hybrid DFT (HSE06) run on HfO2 (Pca21), C on O's site, charge +1, spin 1/2, on the O site with 4 Hf at a mean 2.18 Å, about C1 symmetry, nucleus: Hf with 7 O at 2.04 to 2.25 Å, 4.52 Å from the atom with the most spin (remark: the electron may be partly the host's own; the isotropic part lacks core polarization) finished: smallest-magnitude principal value of the ¹⁷⁷Hf hyperfine tensor = 11.5 MHz, ¹⁷⁷Hf principal hyperfine coupling constant (middle by magnitude) = 11.6 MHz, ¹⁷⁷Hf principal hyperfine coupling constant (largest in magnitude) = 14.6 MHz